intermetallic Fe₆PtPd (No. 225) was studied in DFT (PBEsol), where its bulk modulus B equals 178 GPa.